First-principles data

r²SCAN+rVV10 gives Ta3NbB(190) surface (Cmcm, #63) a surface formation energy of 3.15 J m-2. r²SCAN gives the (11-20) surface of Ni2GaAl2 (P-3m1) (no spin) a surface formation energy of 1.73 J m-2.